DFT results

LiAg2Ge [Fm-3m], (110) surface, 6.8 Å thick layer / PBEsol / density of states within about 0.2 eV of the Fermi energy 0.351 states/eV per atom
AgCuAl2 [P-6m2], (11-20) surface, 5.7 Å thick layer / SevenNet-0 (machine-learned potential) / surface energy σ 0.85 J m⁻²
TaVO5 [P21/m], (010) surface, 7.4 Å thick layer / rSCAN / EA 5.05 eV
4H-Ag, (0001) surface, 16.9 Å thick layer / MEAM (force field) / surface energy σ 0.83 J m⁻²; vs lab value: Ag (Fm-3m): mean surface energy 1.14 J/m²
Na2Au [I4/mcm], (101) surface, 11.0 Å film / LDA / density of states within about 0.2 eV of the Fermi energy 0.309 states/eV per atom
InGa3Se4 [P3m1], neutral indium monovacancy (VIn), 32-atom supercell, referenced to the pure elements / LDA (remark: doubtful: it includes the strain energy of another functional's geometry) / defect formation enthalpy ΔHf 3.03 eV
Li2SiGeO5 [Cc] / rigid-ion Morse (force field) / mean atomic volume 12.4 Å3/atom
LuTlPI, sulfur substitutional on iodine (SI) in a sheet, x_S = 25% / AM05 / theoretical maximum gap around the Fermi energy 1.796 eV / theoretical gap between the highest occupied and lowest unoccupied levels 0.000 eV